Computed values

At the DFT (r2SCAN) level, an ordinary bond between two As atoms in the near-interface region of Al₂O₃ on (001)-oriented, As-terminated GaAs (1.5 Å into the GaAs from interface 2, the lower As-terminated (001) face of GaAs against Al2O3, total charge 0, reaction: As-As + H2O → As-OH + H-As) (remark: one path at one site in one model; may include a change elsewhere in the stack; more than one step, with one saddle converged; only H's modes are counted, with one too many at the saddle; not checked against measurements) shows a zero-point correction to the forward barrier (with hydrogen) of -0.119 eV, a zero-point correction to the forward barrier (with deuterium) of -0.084 eV, a zero-point correction to the reverse barrier (with hydrogen) of -0.032 eV, a zero-point correction to the reverse barrier (with deuterium) of -0.022 eV, a zero-point correction to the reaction energy (with hydrogen) of -0.088 eV and a zero-point correction to the reaction energy (with deuterium) of -0.062 eV. At the HSE06 (relaxed in HSE06) level, an O vacancy holding one H in amorphous Sn-Zn oxide (Sn:Zn = 1:2) (mean over sites) (remark: a learned potential made the glass; not checked against measurements) shows a lowest single-hop barrier (charge +1, from H on metal to a hydroxyl) of 1.01 eV and a lowest single-hop barrier (charge +1, H moves among the metals) of 1.77 eV. At the DD-RSH-CAM level, a Rh-for-Al substitution in Al₄Sb₃As [P4̄3m] (alloy with an ordered atomic arrangement) (remark: spin-orbit coupling matters here, and is left out; less sure for a partly filled d or f shell; a lower state may be missing) shows a transition level above valence band (+1/0) of 0.33 eV, a transition level below conduction band (+1/0) of 1.14 eV, a transition level above valence band (0/-1) of 0.83 eV and a transition level below conduction band (0/-1) of 0.65 eV. At the LAK with a full core hole on r²SCAN geometries level, an O atom (of a hydroxyl; neighbours Ga at 1.95 Å (which has 5 O), Zn at 2.10 Å (4 O), Zn at 2.10 Å (5 O); H at 1.000 Å; 1.0 Å from the defect) at interstitial H (charge +1; as a hydroxyl; nearest metals Ga at 2.4 Å, Zn at 2.5 Å, Zn at 2.5 Å, Ga at 2.7 Å and Ga at 2.8 Å) in amorphous Ga-Zn oxide (Ga:Zn = 2:1) (remark: such values missed their lab check; a learned potential made the glass) shows a shift of the onset of the O K-edge absorption (relative to the same atom without the defect) of 2.21 eV and a shift of the centroid of the O K-edge absorption (relative to the same atom without the defect) of 0.89 eV. At the DFT (PBEsol) level, polar o-Hf₀.₅Zr₀.₅O₂ co-doped on the cation sublattice with Mg (6.25%) and W (6.25%) (fully relaxed (zero stress), one Hf₁₄Zr₁₄Mg₂W₂O₆₄ SQS realization, single ferroelectric domain, Voigt axes 1 ∥ long lattice vector and 3 ∥ P counted from fluorite) (remark: not checked against measurements) shows an elastic constant C44 of 80 GPa, an elastic constant C55 of 78 GPa and an elastic constant C66 of 113 GPa. According to LDA on r²SCAN+rVV10 geometries, a shorted capacitor of tetragonal (P4mm) PbZr0.5Ti0.5O3 (001) between Rh-ended RhAl(001) electrodes (17 cation planes thick, ending in (Zr,Ti)O2, ordered alloy, CsCl-type RhAl strained to fit the film, abrupt single-domain model) (remark: the same calculation in HSE06 missed its lab check; the electrode is strained by up to 5.2%; carriers spilled into the film in r2SCAN+rVV10, so barriers and fields reflect a pinned band edge, not the interface) has an electron barrier (interface that the polarization points away from) of 1.10 eV, an electron barrier (interface that the polarization points toward) of -0.20 eV, a hole barrier (interface that the polarization points away from) of 1.26 eV and a hole barrier (interface that the polarization points toward) of 2.56 eV. At the rev-vdW-DF2 level, the reaction HCOOH* → COOH* + H* on Ru(10-15) precovered with 2.4 Me-amd per nm² (1.69 nm² cell, Me-amd: N,N'-dimethylacetamidinate) (remark: this method missed its lab check on clean surfaces' barriers; no saddle, as the path falls straight to the products) shows an energy of the proposed path's top above the adsorbed reactant of 0.10 eV and an energy of the proposed path's top above the separately adsorbed products of 1.12 eV. At the ωB97M-V/SMD//B3LYP-D4 with no outer waters level, the aqueous conversion of [Ga(C6H12NO4)(H2O)2]²⁺ (octahedral, singlet, ligand bound by 2 alcohol OH, 1 amine N and 1 carboxyl O, protonated at coordinated alcohol O ×2) to [Ga(C6H12NO4)(H2O)3]²⁺ (octahedral, singlet, ligand bound by 1 alcohol OH, 1 amine N and 1 carboxyl O, protonated at alcohol O and coordinated alcohol O) (balanced by liquid water; ligand, in any protonation state: bicinate) (remark: not checked against measurements) shows a standard Gibbs energy change at 25 °C of 9.8 kJ/mol. According to r²SCAN on r²SCAN+rVV10 geometries, Ba substituting for Al at the 180° domain wall on (112̄0) in wurtzite AlN (armchair inversion domain wall, charge state q = -1, areal defect density 1/(107 Å²), flat-wall motion) (remark: not checked against measurements; uncorrected for its images' field, which can attract the wall) has a barrier for the wall to step through the defect (easier direction) of 2.125 eV, a barrier for the wall to step through the defect (harder direction) of 2.126 eV, a highest overall climb for the wall to pass the defect (easier direction) of 2.539 eV and a highest overall climb for the wall to pass the defect (harder direction) of 2.539 eV. At the r²SCAN on HSE06 geometries level, an oxygen divacancy (V(O)–V(O)) in zircon (ZrSiO₄) (charge +1, spin 1/2, about C2v symmetry, nucleus: O with 1 Si at 1.65 Å and 2 Zr at 2.15 to 2.29 Å, 1.65 Å from the atom with the most spin, mean of 2 alike) shows a quadrupole coupling eQVzz/h of ¹⁷O of -2.42 MHz and a net spin on the atom (in its Voronoi cell) of 0.029 electrons. According to r²SCAN on r²SCAN+rVV10 geometries, a C atom (bonded to 2 H, C and I) of intact adsorbed EtI on hydroxylated monoclinic ZrO₂ (1̄11) facet with 4.5 μ-OH groups per nm² (0.75 nm⁻² coverage) has a Bader charge of C (ground state) of -0.15 e, a Bader charge of C (with the core hole, counting its charge) of -1.08 e and an adsorbate's gain of Bader electrons with the core hole (which overstates the charge transfer) of 0.17. At the optB88-vdW//rev-vdW-DF2 level, Si₃H₈ on the CH₃O-modified NbSi₂(101̄2) slab (silicon termination, initial CH₃O surface density 7.8 per nm²) (A = 1.53 nm²) (remark: the same calculation in rev-vdW-DF2 missed its lab check on clean surfaces; the surface itself rearranges; an adsorbed state may be short-lived; it may split as it lands; it binds differently on the clean surface) shows a change in adsorption energy from the clean surface (positive if weaker) of 0.60 eV. At the LDA on r²SCAN+rVV10 geometries level, a free-standing (001) film of 6 cation layers cut from tetragonal (P42/nmc) HfO2 (indexed on a 3.6 × 3.6 × 5.2 Å cell, with 2 HF taken up on each face per 25 Å² cell) (remark: not checked against measurements; the bare film is only metastable; it may have no barrier to the lower form; only metastable) shows an energy change from the bare film (per HF taken up, negative if favorable) of -2.087 eV. At the harmonic transition-state theory on RPBE//rev-vdW-DF2 level, the cleavage of SiH₂I₂* into SiHI₂* and H* on the (100) face of Co/Si-terminated CoSi predosed with 2.6 acac per square nanometre (1.56 nm² cell, acac: acetylacetonate) shows a log10 of the backward rate constant in s⁻¹ (300 °C, per site at unit coverages) of 12.1 and a log10 of the reaction probability per collision from the gas (300 °C, if the layer doesn't block it) of -7.5. According to hybrid DFT (HSE06), a Ge-for-La substitution in rhombohedral LaAlO₃ has a distance from the Ge atom to its nearest neighbour, O (charge +1) of 1.85 Å, a displacement of the Ge atom from the lattice site (charge +1) of 1.12 Å, a distance from the Ge atom to its nearest neighbour, O (charge -1) of 2.04 Å and a displacement of the Ge atom from the lattice site (charge -1) of 0.57 Å. According to r²SCAN+rVV10, a free-standing (10-10) film of 8 cation layers cut from hexagonal (P-3m1) La2O3 (indexed on a 3.9 × 3.9 × 6.1 Å cell, bare) (remark: not checked against measurements) has an effective coordination number in cation layer 7 (counted from the face with the higher vacuum level) of 6.0 and an effective coordination number in cation layer 8 (counted from the face with the higher vacuum level) of 4.6.